Relaxed structures from a DFT study of Be on Ga's site next to interstitial H in GaSb (F-43m)

They can include metastable forms and reference structures, such as a clean host or a free molecule. Learned potentials proposed many of the starting structures, and made any amorphous part.

A periodic cell (BeGa127HSb128), relaxed in HSE06:
257
Lattice="-12.2811 12.2811 12.2811 12.2811 -12.2811 12.2811 12.2811 12.2811 -12.2811" pbc="T T T"
Sb 10.746 10.748 -10.746
Ga 9.211 9.213 -9.212
Ga 9.21 15.349 -9.211
Sb 10.751 7.683 -7.675
Sb 7.675 10.747 -7.677
Sb 7.676 16.883 -7.673
Ga 9.214 6.145 -6.142
Ga 15.351 6.142 -6.141
Ga 6.141 9.21 -6.143
Ga 12.29 9.223 -6.143
Ga 9.211 12.283 -6.143
Ga 6.14 15.349 -6.139
Sb 10.744 4.606 -4.605
Sb 16.883 4.604 -4.605
Sb 7.676 7.676 -4.606
Sb 13.813 7.675 -4.607
Sb 4.606 10.745 -4.607
Sb 10.746 10.747 -4.607
Sb 7.676 13.815 -4.605
Sb 4.605 16.889 -4.605
Ga 9.208 3.072 -3.069
Ga 15.346 3.071 -3.067
Ga 6.142 6.14 -3.07
Ga 12.278 6.141 -3.069
Ga 18.418 6.137 -3.069
Ga 3.074 9.209 -3.071
Ga 9.211 9.211 -3.071
Ga 15.345 9.212 -3.073
Ga 6.141 12.28 -3.07
Ga 3.073 15.354 -3.069
Sb 4.604 1.536 -1.534
Sb 10.743 1.536 -1.535
Sb 16.885 1.535 -1.536
Sb 1.535 4.604 -1.535
Sb 7.674 4.605 -1.534
Sb 13.808 4.604 -1.53
Sb 19.955 4.603 -1.535
Sb 4.606 7.674 -1.535
Sb 10.743 7.675 -1.534
Sb 16.882 7.675 -1.537
Sb 1.54 10.742 -1.532
Sb 7.675 10.744 -1.534
Sb 13.812 10.747 -1.537
Sb 4.606 13.817 -1.535
Ga 3.069 0.001 0.003
Ga 9.205 0.004 0
Ga 0.002 3.068 0.003
Ga 6.134 3.076 0.004
Ga 12.268 3.072 0.01
Ga 18.419 3.068 0
Ga 3.071 6.139 0
Ga 9.208 6.14 0.003
Ga 15.346 6.14 0
Ga 0.002 9.208 0.002
Ga 6.141 9.207 0.003
Ga 12.279 9.21 0
Ga 3.074 12.281 0.002
Ga 9.211 12.281 -0.001
Ga 0.018 15.359 0.018
Ga 6.141 15.353 0
Ga 3.07 18.426 0
Ga -0.001 21.493 0
Sb 10.743 -1.534 1.531
Sb 1.538 1.538 1.539
Sb 7.671 1.539 1.535
Sb 13.815 1.536 1.532
Sb 19.956 1.534 1.534
Sb -1.535 4.604 1.536
Sb 4.601 4.609 1.539
Sb 16.884 4.605 1.534
Sb 1.535 7.675 1.536
Sb 7.672 7.671 1.539
Sb 13.811 7.674 1.537
Sb -1.532 10.742 1.54
Sb 4.606 10.745 1.536
Sb 10.743 10.744 1.535
Sb 1.544 13.814 1.544
Sb 7.676 13.816 1.534
Sb 4.605 16.888 1.534
Sb 1.536 19.961 1.536
Sb 4.609 -1.518 1.55
Sb 10.728 4.601 1.55
Ga 3.07 -3.062 3.071
Ga 0.003 0.001 3.07
Ga 12.279 0.002 3.064
Ga 18.42 -0.004 3.065
Ga 6.112 0.052 3.093
Ga 3.08 3.058 3.08
Ga 9.157 3.098 3.093
Ga 15.349 3.07 3.07
Ga 0 6.139 3.071
Ga 6.151 6.129 3.081
Ga 12.271 6.14 3.071
Ga 18.418 6.133 3.077
Ga -3.071 9.209 3.075
Ga 3.071 9.21 3.071
Ga 9.208 9.207 3.07
Ga 15.346 9.21 3.07
Ga 0.001 12.281 3.075
Ga 6.142 12.281 3.07
Ga 12.278 12.279 3.069
Ga -3.069 15.354 3.073
Ga 3.076 15.354 3.076
Ga 0 18.426 3.07
Sb 4.604 -4.603 4.604
Sb 16.886 -4.605 4.603
Sb 1.55 -1.518 4.609
Sb 7.655 -1.535 4.588
Sb 13.816 -1.534 4.601
Sb -1.534 1.536 4.605
Sb 16.887 1.534 4.602
Sb 10.745 1.555 4.588
Sb 1.539 4.609 4.601
Sb 13.813 4.606 4.604
Sb -1.535 7.674 4.607
Sb 4.601 7.671 4.601
Sb 10.728 7.66 4.609
Sb 16.884 7.676 4.605
Sb -4.607 10.745 4.607
Sb 1.535 10.745 4.607
Sb 7.674 10.744 4.605
Sb 13.808 10.74 4.606
Sb -1.536 13.817 4.607
Sb 4.608 13.815 4.608
Sb -4.605 16.889 4.606
Sb 1.534 16.888 4.605
Sb 4.661 1.63 4.662
Sb 7.579 4.548 4.662
Be 5.931 3.278 5.932
Ga 6.143 -3.074 6.143
Ga 12.299 -3.09 6.133
Ga 9.277 -0.067 6.08
Ga 15.354 -0.002 6.137
Ga 3.093 0.052 6.112
Ga 0.003 3.075 6.135
Ga 12.283 3.067 6.143
Ga -3.071 6.14 6.142
Ga 9.157 6.117 6.112
Ga 15.349 6.14 6.141
Ga -6.143 9.21 6.142
Ga 0.003 9.207 6.142
Ga 6.134 9.206 6.135
Ga 12.268 9.201 6.138
Ga -3.07 12.28 6.142
Ga 3.07 12.281 6.142
Ga 9.208 12.28 6.138
Ga -6.139 15.349 6.14
Ga 0 15.353 6.142
Ga 6.142 15.351 6.142
Ga 3.081 6.129 6.152
H 6.857 2.349 6.856
Sb 4.662 4.548 7.58
Sb 7.674 -4.611 7.675
Sb 13.825 -4.616 7.677
Sb 10.771 -1.562 7.683
Sb 4.588 -1.535 7.655
Sb 1.535 1.539 7.672
Sb 13.821 1.535 7.675
Sb -1.534 4.605 7.674
Sb 10.745 4.622 7.655
Sb -4.607 7.676 7.676
Sb 1.539 7.671 7.672
Sb 7.671 7.675 7.672
Sb 13.815 7.678 7.675
Sb -7.678 10.747 7.676
Sb -1.534 10.744 7.675
Sb 4.604 10.744 7.674
Sb 10.743 10.745 7.675
Sb -4.605 13.815 7.676
Sb 1.533 13.816 7.676
Sb 7.676 13.815 7.676
Sb -7.673 16.883 7.676
Sb 7.868 1.341 7.869
Ga 9.211 -9.213 9.211
Ga 12.282 -6.146 9.21
Ga 9.211 -3.085 9.212
Ga 0 0.004 9.206
Ga 12.295 -0.002 9.212
Ga -3.07 3.072 9.209
Ga 3.093 3.098 9.158
Ga -6.142 6.145 9.214
Ga 0.003 6.14 9.209
Ga 6.112 6.117 9.158
Ga 12.279 6.146 9.209
Ga -9.212 9.213 9.212
Ga -3.071 9.211 9.212
Ga 3.069 9.207 9.209
Ga 9.205 9.21 9.206
Ga -6.143 12.282 9.212
Ga -0.002 12.281 9.212
Ga 6.138 12.28 9.209
Ga 12.279 12.28 9.21
Ga -9.211 15.349 9.211
Ga 6.079 -0.067 9.277
Ga 9.276 3.131 9.277
Sb 10.747 -10.746 10.747
Sb 10.749 -4.611 10.749
Sb -1.535 1.536 10.744
Sb 4.588 1.555 10.745
Sb -4.606 4.606 10.745
Sb 1.55 4.601 10.728
Sb 7.655 4.622 10.745
Sb 13.816 4.609 10.744
Sb -1.535 7.675 10.744
Sb 4.609 7.66 10.728
Sb 10.743 7.679 10.744
Sb -10.746 10.747 10.747
Sb -4.607 10.747 10.746
Sb 1.535 10.744 10.744
Sb 7.674 10.745 10.744
Sb 7.683 -1.561 10.772
Sb 10.771 1.527 10.771
Sb -7.675 7.683 10.751
Ga 9.21 -6.146 12.283
Ga 6.132 -3.09 12.3
Ga 3.064 0.002 12.279
Ga 9.211 -0.002 12.295
Ga 0.009 3.072 12.268
Ga 6.143 3.067 12.284
Ga -3.07 6.141 12.278
Ga 3.07 6.14 12.272
Ga 9.208 6.146 12.279
Ga -6.143 9.223 12.291
Ga -0.001 9.21 12.279
Ga 6.138 9.201 12.268
Ga 3.069 12.279 12.279
Ga 9.21 12.28 12.28
Sb 7.677 -4.616 13.826
Sb 4.601 -1.534 13.816
Sb 1.532 1.536 13.816
Sb 7.674 1.535 13.822
Sb -1.53 4.604 13.808
Sb 4.604 4.606 13.813
Sb 10.744 4.609 13.816
Sb -4.607 7.675 13.813
Sb 1.536 7.674 13.812
Sb 7.674 7.678 13.816
Sb 4.606 10.74 13.808
Ga -3.067 3.071 15.346
Ga 3.07 3.07 15.349
Ga 0 6.14 15.346
Ga 6.14 6.14 15.349
Ga -3.073 9.212 15.345
Ga 3.07 9.21 15.347
Ga 6.137 -0.002 15.354
Ga -6.141 6.142 15.351
Sb -1.537 1.535 16.885
Sb 4.602 1.534 16.887
Sb -4.605 4.604 16.883
Sb 1.534 4.605 16.884
Sb -1.538 7.675 16.882
Ga 3.065 -0.004 18.421
Ga 0 3.068 18.42
Ga -3.069 6.137 18.418
Ga 3.076 6.133 18.419
Sb 1.533 1.534 19.956
Sb -1.536 4.603 19.955

A periodic cell (BeGa127HSb128), relaxed in DD-r2SCAN (6.5% exact exchange):
257
Lattice="-12.2438 12.2438 12.2438 12.2438 -12.2438 12.2438 12.2438 12.2438 -12.2438" pbc="T T T"
Sb 10.714 10.715 -10.713
Ga 9.183 9.185 -9.183
Sb 10.717 7.66 -7.651
Sb 7.652 10.715 -7.653
Sb 7.652 16.832 -7.649
Ga 9.185 6.127 -6.123
Ga 15.304 6.124 -6.122
Ga 6.122 9.183 -6.124
Ga 12.252 9.195 -6.124
Ga 9.183 12.246 -6.124
Ga 6.121 15.303 -6.12
Sb 10.711 4.593 -4.591
Sb 16.832 4.591 -4.591
Sb 7.652 7.653 -4.592
Sb 13.771 7.653 -4.592
Sb 4.592 10.713 -4.592
Sb 10.713 10.715 -4.592
Sb 7.652 13.773 -4.59
Sb 4.591 16.838 -4.591
Ga 3.06 3.059 -3.061
Ga 9.18 3.063 -3.06
Ga 15.299 3.062 -3.058
Ga 6.123 6.122 -3.061
Ga 12.241 6.123 -3.06
Ga 18.362 6.119 -3.059
Ga 3.065 9.181 -3.061
Ga 9.183 9.184 -3.062
Ga 15.298 9.185 -3.063
Ga 6.123 12.243 -3.06
Ga 3.063 15.308 -3.059
Sb 4.59 1.532 -1.529
Sb 10.711 1.532 -1.53
Sb 16.833 1.531 -1.532
Sb 1.531 4.59 -1.53
Sb 7.651 4.592 -1.529
Sb 13.766 4.591 -1.526
Sb 19.894 4.59 -1.53
Sb 4.592 7.651 -1.53
Sb 10.711 7.652 -1.53
Sb 16.831 7.652 -1.532
Sb 1.535 10.71 -1.527
Sb 7.652 10.712 -1.529
Sb 4.592 13.775 -1.53
Sb 1.53 16.839 -1.532
Ga 3.06 0.002 0.003
Ga 9.177 0.005 0
Ga 21.425 -0.001 -0.001
Ga 0.002 3.059 0.003
Ga 6.116 3.066 0.004
Ga 12.231 3.063 0.009
Ga 18.363 3.06 0
Ga 3.062 6.12 0.001
Ga 9.181 6.122 0.003
Ga 15.299 6.122 0
Ga 0.002 9.181 0.003
Ga 6.123 9.18 0.003
Ga 12.241 9.183 0
Ga 3.065 12.244 0.002
Ga 9.183 12.244 -0.001
Ga 0.019 15.313 0.019
Ga 6.122 15.307 0
Ga 3.061 18.37 0
Ga -0.001 21.429 0
Sb 4.594 -1.514 1.545
Sb 10.711 -1.528 1.527
Sb 1.533 1.533 1.534
Sb 7.648 1.534 1.531
Sb 13.773 1.532 1.528
Sb 19.895 1.53 1.53
Sb -1.53 4.59 1.531
Sb 4.587 4.595 1.535
Sb 10.697 4.588 1.544
Sb 16.832 4.592 1.53
Sb 7.649 7.649 1.534
Sb 1.531 7.652 1.531
Sb 13.769 7.651 1.532
Sb -1.528 10.71 1.536
Sb 4.592 10.713 1.531
Sb 10.711 10.712 1.531
Sb 1.54 13.772 1.541
Sb 7.652 13.775 1.53
Sb -1.533 16.839 1.531
Sb 4.591 16.837 1.53
Sb 1.531 19.9 1.532
Ga 3.061 -3.052 3.061
Ga 0.002 0.002 3.061
Ga 6.094 0.05 3.082
Ga 12.241 0.002 3.055
Ga 18.364 -0.003 3.057
Ga 3.07 3.049 3.071
Ga -3.062 3.059 3.061
Ga 9.133 3.089 3.082
Ga 15.302 3.061 3.061
Ga 0 6.12 3.063
Ga 6.133 6.112 3.071
Ga 12.235 6.122 3.061
Ga 18.362 6.115 3.068
Ga -3.062 9.181 3.066
Ga 3.062 9.182 3.063
Ga 9.181 9.18 3.061
Ga 15.299 9.183 3.061
Ga 0.001 12.244 3.066
Ga 6.123 12.244 3.061
Ga 12.241 12.243 3.06
Ga -3.06 15.308 3.064
Ga 3.067 15.308 3.068
Ga 0 18.37 3.061
Sb 4.59 -4.589 4.59
Sb 16.834 -4.591 4.59
Sb 1.544 -1.514 4.595
Sb 7.632 -1.53 4.575
Sb 13.774 -1.528 4.588
Sb -1.529 1.532 4.591
Sb 16.835 1.53 4.589
Sb 4.645 1.619 4.645
Sb 10.712 1.551 4.575
Sb 7.563 4.538 4.645
Sb 1.535 4.595 4.588
Sb 13.771 4.593 4.59
Sb 4.587 7.648 4.588
Sb 10.696 7.638 4.595
Sb -1.53 7.651 4.593
Sb -4.593 10.713 4.593
Sb 1.531 10.713 4.593
Sb 7.65 10.712 4.591
Sb 13.766 10.709 4.593
Sb -1.531 13.775 4.593
Sb 4.594 13.774 4.595
Sb -4.592 16.838 4.592
Sb 1.529 16.837 4.591
Be 5.912 3.271 5.913
Ga 6.124 -3.064 6.125
Ga 12.262 -3.08 6.114
Ga 9.247 -0.065 6.063
Ga 3.081 0.05 6.095
Ga 15.307 -0.002 6.119
Ga 0.003 3.066 6.117
Ga 12.246 3.059 6.125
Ga -3.062 6.122 6.124
Ga 3.07 6.112 6.134
Ga 9.132 6.101 6.095
Ga 15.302 6.122 6.122
Ga -6.124 9.183 6.123
Ga 0.002 9.18 6.123
Ga 6.116 9.179 6.117
Ga 12.231 9.174 6.12
Ga -3.061 12.243 6.123
Ga 3.06 12.244 6.124
Ga 9.18 12.243 6.12
Ga -6.121 15.303 6.122
Ga -0.001 15.307 6.123
Ga 6.123 15.305 6.124
H 6.836 2.347 6.837
Sb 4.574 -1.53 7.633
Sb 1.53 1.534 7.649
Sb 4.644 4.538 7.564
Sb 10.712 4.608 7.633
Sb 1.533 7.649 7.65
Sb 7.648 7.652 7.649
Sb 10.713 -7.654 7.651
Sb 7.651 -4.597 7.652
Sb 13.783 -4.601 7.654
Sb 10.739 -1.557 7.66
Sb 13.779 1.531 7.652
Sb -1.529 4.592 7.651
Sb -4.593 7.653 7.653
Sb 13.773 7.655 7.651
Sb -7.654 10.715 7.652
Sb -1.53 10.712 7.652
Sb 4.59 10.712 7.651
Sb 10.711 10.713 7.651
Sb -4.591 13.773 7.653
Sb 1.529 13.775 7.653
Sb 7.653 13.774 7.653
Sb -7.65 16.832 7.653
Sb 7.846 1.337 7.846
Ga 3.081 3.089 9.134
Ga 6.094 6.101 9.134
Ga 9.183 -9.184 9.184
Ga 12.245 -6.127 9.183
Ga 9.183 -3.075 9.184
Ga 6.062 -0.065 9.248
Ga 0 0.005 9.178
Ga 12.257 -0.001 9.184
Ga -3.061 3.063 9.181
Ga 9.247 3.12 9.248
Ga -6.123 6.127 9.186
Ga 0.002 6.122 9.182
Ga 12.241 6.128 9.181
Ga -9.184 9.185 9.184
Ga -3.062 9.184 9.184
Ga 3.06 9.18 9.182
Ga 9.177 9.183 9.178
Ga -6.125 12.246 9.184
Ga -0.002 12.245 9.184
Ga 6.119 12.243 9.181
Sb 10.714 -10.713 10.715
Sb 10.716 -4.596 10.717
Sb 7.659 -1.556 10.74
Sb 1.526 -1.528 10.711
Sb -1.531 1.532 10.712
Sb 10.739 1.523 10.74
Sb 4.574 1.551 10.713
Sb -4.592 4.593 10.712
Sb 1.544 4.588 10.698
Sb 7.632 4.608 10.713
Sb 4.594 7.639 10.698
Sb -7.652 7.66 10.718
Sb -1.53 7.652 10.712
Sb 10.711 7.656 10.711
Sb -10.714 10.715 10.714
Sb -4.593 10.715 10.714
Sb 1.53 10.713 10.712
Sb 7.651 10.713 10.712
Ga 9.182 -6.127 12.246
Ga 3.054 0.002 12.242
Ga 0.008 3.063 12.232
Ga 6.124 3.059 12.247
Ga -3.061 6.123 12.242
Ga 3.06 6.122 12.236
Ga 9.18 6.128 12.242
Ga -0.001 9.183 12.242
Ga 6.119 9.174 12.232
Ga 3.059 12.243 12.242
Ga 6.113 -3.08 12.263
Ga 9.183 -0.001 12.258
Ga -6.125 9.195 12.253
Sb 7.654 -4.601 13.784
Sb 4.587 -1.529 13.774
Sb 1.527 1.531 13.774
Sb 7.651 1.531 13.78
Sb -1.527 4.591 13.767
Sb 4.59 4.593 13.772
Sb -4.593 7.653 13.772
Sb 1.531 7.651 13.77
Sb 7.651 7.655 13.774
Sb 4.592 10.709 13.767
Ga 6.118 -0.002 15.308
Ga -3.058 3.062 15.3
Ga 3.06 3.061 15.303
Ga -6.122 6.124 15.305
Ga -0.001 6.122 15.3
Ga 6.121 6.122 15.303
Ga -3.064 9.185 15.299
Ga 3.06 9.183 15.3
Sb 4.589 -4.591 16.835
Sb -1.532 1.531 16.834
Sb 4.588 1.53 16.836
Sb -4.592 4.591 16.833
Sb 1.529 4.592 16.833
Sb -1.533 7.652 16.831
Ga 3.056 -0.003 18.365
Ga -0.001 3.06 18.364
Ga -3.06 6.119 18.363
Ga 3.067 6.115 18.363
Sb 1.529 1.53 19.896
Ga -0.002 -0.001 21.426

A periodic cell (BeGa127HSb128), relaxed in r2SCAN:
257
Lattice="-12.2643 12.2643 12.2643 12.2643 -12.2643 12.2643 12.2643 12.2643 -12.2643" pbc="T T T"
Sb 10.731 10.733 -10.731
Ga 9.199 9.201 -9.199
Sb 10.735 7.673 -7.664
Sb 7.664 10.732 -7.666
Sb 7.665 16.86 -7.662
Ga 9.201 6.137 -6.133
Ga 15.33 6.134 -6.132
Ga 6.133 9.198 -6.134
Ga 12.272 9.21 -6.134
Ga 9.198 12.266 -6.134
Ga 6.131 15.328 -6.13
Sb 4.602 4.596 -4.598
Sb 10.729 4.6 -4.599
Sb 16.86 4.599 -4.598
Sb 7.665 7.666 -4.6
Sb 13.794 7.665 -4.6
Sb 4.6 10.731 -4.6
Sb 10.731 10.733 -4.6
Sb 7.665 13.796 -4.598
Sb 4.599 16.866 -4.599
Ga 3.065 3.064 -3.066
Ga 9.196 3.068 -3.065
Ga 15.325 3.067 -3.063
Ga 6.133 6.132 -3.066
Ga 12.261 6.133 -3.065
Ga 18.393 6.13 -3.064
Ga 3.07 9.197 -3.066
Ga 9.198 9.199 -3.067
Ga 15.324 9.2 -3.068
Ga 6.133 12.263 -3.065
Ga 3.068 15.333 -3.064
Sb 4.598 1.534 -1.531
Sb 10.729 1.534 -1.533
Sb 16.862 1.533 -1.534
Sb 1.533 4.598 -1.532
Sb 7.663 4.6 -1.531
Sb 13.789 4.598 -1.528
Sb 19.928 4.598 -1.533
Sb 4.6 7.664 -1.532
Sb 10.729 7.665 -1.532
Sb 16.859 7.665 -1.535
Sb 1.537 10.728 -1.53
Sb 7.664 10.73 -1.532
Sb 13.793 10.733 -1.535
Sb 4.6 13.798 -1.533
Sb 1.532 16.868 -1.535
Ga 3.065 0.002 0.003
Ga 9.193 0.005 0
Ga 21.461 -0.001 -0.001
Ga 0.002 3.065 0.003
Ga 6.126 3.072 0.004
Ga 12.251 3.068 0.009
Ga 18.394 3.065 0
Ga 3.067 6.131 0.001
Ga 9.196 6.133 0.003
Ga 15.325 6.132 0
Ga 0.002 9.196 0.003
Ga 6.133 9.195 0.003
Ga 12.262 9.198 0
Ga 3.07 12.265 0.002
Ga 9.198 12.265 -0.001
Ga 0.019 15.339 0.019
Ga 6.133 15.332 0
Ga 3.066 18.401 0
Ga -0.001 21.465 0
Sb 4.602 -1.517 1.547
Sb 10.729 -1.531 1.529
Sb 1.536 1.536 1.537
Sb 7.661 1.537 1.534
Sb 13.796 1.534 1.531
Sb 19.928 1.533 1.532
Sb -1.533 4.598 1.534
Sb 4.595 4.603 1.538
Sb 10.714 4.596 1.547
Sb 16.861 4.599 1.533
Sb 1.533 7.665 1.534
Sb 7.661 7.662 1.537
Sb 13.792 7.664 1.534
Sb -1.53 10.728 1.538
Sb 4.6 10.731 1.534
Sb 10.728 10.73 1.533
Sb 1.542 13.796 1.543
Sb 7.665 13.798 1.532
Sb -1.536 16.868 1.533
Sb 4.598 16.866 1.532
Sb 1.534 19.934 1.534
Ga 3.066 -3.057 3.066
Ga 0.002 0.002 3.066
Ga 12.262 0.002 3.06
Ga 18.395 -0.003 3.062
Ga 6.103 0.05 3.087
Ga -3.067 3.064 3.066
Ga 3.076 3.054 3.077
Ga 9.147 3.094 3.088
Ga 15.328 3.066 3.066
Ga 0 6.131 3.068
Ga 6.144 6.122 3.077
Ga 12.255 6.132 3.066
Ga 18.393 6.126 3.073
Ga -3.067 9.197 3.071
Ga 3.067 9.197 3.068
Ga 9.196 9.195 3.066
Ga 15.325 9.198 3.066
Ga 0.001 12.265 3.071
Ga 6.133 12.264 3.066
Ga 12.261 12.263 3.065
Ga -3.065 15.333 3.069
Ga 3.072 15.333 3.073
Ga 0 18.401 3.066
Sb 4.597 -4.596 4.598
Sb 16.862 -4.598 4.597
Sb 1.546 -1.517 4.603
Sb 7.644 -1.532 4.582
Sb 13.797 -1.531 4.595
Sb -1.532 1.534 4.599
Sb 16.863 1.533 4.596
Sb 10.73 1.554 4.582
Sb 1.537 4.603 4.596
Sb 13.794 4.6 4.598
Sb -1.533 7.664 4.601
Sb 4.595 7.66 4.596
Sb 10.714 7.651 4.603
Sb -4.601 10.731 4.601
Sb 1.533 10.731 4.601
Sb 7.663 10.73 4.599
Sb 13.789 10.727 4.6
Sb -1.534 13.799 4.601
Sb 4.602 13.797 4.603
Sb -4.599 16.866 4.6
Sb 1.532 16.866 4.599
Sb 4.653 1.623 4.654
Sb 7.574 4.544 4.654
Be 5.926 3.271 5.926
Ga 6.134 -3.069 6.135
Ga 12.283 -3.085 6.124
Ga 9.263 -0.065 6.072
Ga 15.332 -0.002 6.129
Ga 3.087 0.05 6.104
Ga 0.003 3.072 6.127
Ga 12.267 3.064 6.135
Ga -3.067 6.132 6.134
Ga 3.076 6.122 6.145
Ga 9.147 6.111 6.104
Ga 15.328 6.133 6.132
Ga -6.135 9.198 6.134
Ga 0.002 9.195 6.134
Ga 6.126 9.194 6.127
Ga 12.251 9.19 6.13
Ga -3.066 12.264 6.134
Ga 3.065 12.264 6.134
Ga 9.196 12.263 6.13
Ga -6.131 15.328 6.132
Ga -0.001 15.333 6.134
Ga 6.134 15.331 6.134
H 6.846 2.349 6.845
Sb 4.581 -1.532 7.645
Sb 4.654 4.544 7.575
Sb 10.73 4.617 7.645
Sb 10.731 -7.667 7.664
Sb 7.664 -4.604 7.665
Sb 13.806 -4.609 7.667
Sb 10.757 -1.559 7.673
Sb 1.533 1.537 7.662
Sb 13.802 1.534 7.665
Sb -1.532 4.6 7.664
Sb -4.6 7.666 7.666
Sb 1.536 7.662 7.662
Sb 7.661 7.665 7.662
Sb 13.796 7.668 7.664
Sb -7.667 10.733 7.665
Sb -1.532 10.73 7.665
Sb 4.598 10.73 7.664
Sb 10.729 10.731 7.664
Sb -4.599 13.797 7.666
Sb 1.531 13.798 7.666
Sb 7.665 13.797 7.666
Sb 7.86 1.338 7.861
Ga 3.087 3.094 9.148
Ga 6.104 6.111 9.148
Ga 9.198 -9.2 9.199
Ga 12.265 -6.137 9.198
Ga 9.199 -3.08 9.2
Ga 0 0.005 9.193
Ga 12.277 -0.001 9.2
Ga -3.066 3.068 9.196
Ga -6.134 6.137 9.202
Ga 0.002 6.133 9.197
Ga 12.262 6.138 9.196
Ga -9.2 9.201 9.2
Ga -3.067 9.199 9.199
Ga 3.065 9.195 9.197
Ga 9.193 9.198 9.194
Ga -6.135 12.266 9.199
Ga -0.002 12.265 9.199
Ga 6.13 12.263 9.197
Ga 6.072 -0.065 9.264
Ga 9.263 3.126 9.264
Sb 10.732 -10.731 10.733
Sb 10.734 -4.604 10.735
Sb -1.534 1.534 10.729
Sb 4.581 1.554 10.731
Sb -4.6 4.6 10.73
Sb 1.547 4.596 10.715
Sb 7.644 4.617 10.731
Sb -7.665 7.673 10.736
Sb -1.533 7.665 10.729
Sb 4.602 7.651 10.715
Sb 10.729 7.669 10.729
Sb -10.732 10.733 10.732
Sb -4.601 10.733 10.732
Sb 1.533 10.73 10.729
Sb 7.663 10.731 10.73
Sb 7.672 -1.559 10.758
Sb 10.757 1.526 10.757
Ga 9.197 -6.137 12.266
Ga 6.123 -3.085 12.284
Ga 3.059 0.002 12.263
Ga 9.199 -0.001 12.278
Ga 0.008 3.068 12.252
Ga 6.134 3.064 12.268
Ga -3.066 6.133 12.262
Ga 3.066 6.132 12.256
Ga 9.195 6.138 12.263
Ga -6.135 9.21 12.273
Ga -0.001 9.198 12.263
Ga 6.129 9.189 12.252
Ga 3.065 12.263 12.262
Sb 7.667 -4.609 13.807
Sb 4.594 -1.531 13.798
Sb 1.53 1.534 13.797
Sb 7.664 1.534 13.803
Sb -1.529 4.598 13.79
Sb 4.597 4.6 13.795
Sb -4.601 7.665 13.795
Sb 1.533 7.664 13.793
Sb 7.663 7.668 13.797
Sb 4.599 10.726 13.79
Ga 6.129 -0.001 15.333
Ga -3.064 3.067 15.326
Ga 3.065 3.066 15.329
Ga -6.133 6.134 15.33
Ga -0.001 6.132 15.326
Ga 6.131 6.132 15.329
Ga -3.069 9.2 15.325
Ga 3.065 9.198 15.326
Sb 4.596 -4.598 16.863
Sb -1.535 1.533 16.862
Sb 4.596 1.533 16.864
Sb -4.599 4.599 16.861
Sb 1.532 4.599 16.862
Sb -1.536 7.665 16.86
Ga 3.061 -0.003 18.396
Ga -0.001 3.065 18.395
Ga -3.065 6.129 18.394
Ga 3.072 6.126 18.394
Sb 1.531 1.533 19.929
Ga -0.002 -0.001 21.462
